According to r2SCAN, the (100) surface of YRhO3 (Pnma) (ending in 2 O over Y) has an outer atoms move out from slab middle (O) of -0.12 Å.
According to r2SCAN, the (211) surface of CuAl2-type Zr₂Rh (top layer Rh, then Zr) has an outer atoms move out from slab middle (Rh) of -0.12 Å.
At the r2SCAN level, the (010) surface of PtGeSe (#29) (top layer Se, then Pt) shows an outer atoms move out from slab middle (Se) of 0.05 Å.
At the r2SCAN+U level, the (010) surface of Sr3NiScO6 (C2/c) (ending in 2 Sr over 2 O) shows an outer atoms move out from slab middle (Sr) of -0.21 Å.
At the r2SCAN level, the (110) surface of chalcopyrite beryllium silicon nitride (top layer BeSiN₂, then BeSiN₂) shows an outer atoms move out from slab middle (N) of 0.00 Å, an outer atoms move out from slab middle (Be) of -0.20 Å and an outer atoms move out from slab middle (Si) of -0.21 Å.
According to r2SCAN, the (10-11) surface of Co3GaGe2 (P6/mmm) (ending in half a plane of Co over Ge) has an outer atoms move out from slab middle (Co) of -0.12 Å.
According to r2SCAN+rVV10, the (001) surface of Eu₄As₂O (#139) (top layer Eu, then As) has an outer atoms move out from slab middle (Eu) of -0.04 Å.
According to r2SCAN+rVV10, the (100) surface of La₂RhBi₄ (#115) (top layer half a plane of LaBi₂, then LaRhBi₂) has an outer atoms move out from slab middle (La) of -0.31 Å.
At the r2SCAN level, the (11-20) surface of cesium iodate (CsIO₃) (#160) (top layer O, then CsIO) shows an outer atoms move out from slab middle (O) of -0.23 Å.
At the r2SCAN level, the (01-11) surface of Ni₂Ga₃ (#164) (top layer Ga, then Ni) shows an outer atoms move out from slab middle (Ga) of -0.26 Å.
At the r2SCAN level, the (0001) surface of Ti3Rh2In3 (P-62m) (ending in half a plane of Ti over Rh2In3) shows an outer atoms move out from slab middle (Ti) of -0.32 Å.
According to r2SCAN, the (011) surface of Ca₂Pd₂Ag (#71) (top layer half a plane of Ag, then Pd) has an outer atoms move out from slab middle (Ag) of -0.20 Å.
At the r2SCAN level, the (103) surface of YMnSi (#129) (top layer Si, then Y (out of YMn), Mn (out of YMn) and Si) shows an outer atoms move out from slab middle (Si) of -0.18 Å.
At the r2SCAN+U level, the (11-2) surface of CaCrF5 (C2/c) (ending in F over F, F and Ca2Cr2F4) shows an outer atoms move out from slab middle (F) of -0.06 Å.
At the r2SCAN level, the (0001) surface of δ-tungsten mononitride (#187) (top layer half a plane of N, then W) shows an outer atoms move out from slab middle (N) of -0.28 Å.
At the r2SCAN level, the (100) surface of magnesium metal (Mg) (#139) (top layer Mg, then Mg) shows an outer atoms move out from slab middle (Mg) of 0.01 Å.
At the r2SCAN level, the (100) surface of C15 LuFe₂ (#227) (top layer half a plane of Fe, then Lu) shows an outer atoms move out from slab middle (Fe) of -0.20 Å.
According to r2SCAN, the (10-10) surface of TmAgSi (#189) (top layer half a plane of TmAgSi, then Ag) has an outer atoms move out from slab middle (Tm) of -0.16 Å, an outer atoms move out from slab middle (Ag) of -0.28 Å and an outer atoms move out from slab middle (Si) of 0.04 Å.
According to r2SCAN+rVV10, the (100) surface of BaCaMnTe₃ (#63) (top layer BaCaMnTe₃, then BaCaMnTe₃) has an outer atoms move out from slab middle (Mn) of -0.11 Å, an outer atoms move out from slab middle (Ba) of -0.20 Å and an outer atoms move out from slab middle (Ca) of -0.39 Å.
At the r2SCAN level, the (001) surface of Sm₅Ir₂ (#15) (top layer SmIr, then Sm) shows an outer atoms move out from slab middle (Sm) of -0.11 Å and an outer atoms move out from slab middle (Ir) of -0.31 Å.
At the r2SCAN level, the (001) surface of NbNi₄P₁₆ (#15) (top layer P, then P and NiP) shows an outer atoms move out from slab middle (P) of -0.12 Å.
According to r2SCAN, the (100) surface of thorium tetraboride (ThB₄) (#127) (top layer ThB, then B) has an outer atoms move out from slab middle (B) of 0.02 Å and an outer atoms move out from slab middle (Th) of -0.05 Å.
At the r2SCAN+rVV10 level, the (0001) surface of 2H-niobium disulphide (top layer S, then Nb) shows an outer atoms move out from slab middle (S) of 0.01 Å.
At the r2SCAN+U level, the (221) surface of LaCoB₃O₇ (#67) (top layer 2 O, then B) shows an outer atoms move out from slab middle (O) of -0.07 Å.
At the r2SCAN level, the (110) surface of Na4UO5 (I4/m) (ending in Na over O) shows an outer atoms move out from slab middle (Na) of -0.14 Å.
At the r2SCAN level, the (001) surface of Zr2Sn (Pnma) (ending in Zr over Sn) shows an outer atoms move out from slab middle (Zr) of -0.38 Å.
According to r2SCAN+rVV10, the (10-1) surface of Sr₄Te₃Se (#13) (top layer Sr₄Te₃Se, then Sr₄Te₃Se) has an outer atoms move out from slab middle (Sr) of -0.09 Å, an outer atoms move out from slab middle (Te) of 0.10 Å and an outer atoms move out from slab middle (Se) of -0.10 Å.
According to r2SCAN, the (0001) surface of nickel nitride (Ni₃N) (#182) (top layer half a plane of N, then 3 Ni) has an outer atoms move out from slab middle (N) of -0.19 Å.
According to r2SCAN, the (110) surface of RhPt₄ (#87) (top layer half a plane of Rh, then Pt) has an outer atoms move out from slab middle (Rh) of -0.27 Å.
At the r2SCAN level, the (001) surface of Y₂MnZnC (#123) (top layer half a plane of MnZn, then Y₂C) shows an outer atoms move out from slab middle (Mn) of 0.00 Å and an outer atoms move out from slab middle (Zn) of 0.02 Å.
According to r2SCAN, the (10-11) surface of BaCu₂Ga (#166) (top layer half a plane of Ga, then Cu) has an outer atoms move out from slab middle (Ga) of -0.33 Å.
According to r2SCAN, the (201) surface of melilite-type Ba₂ZnGe₂OS₆ (top layer S, then S, S and Ge) has an outer atoms move out from slab middle (S) of -0.10 Å.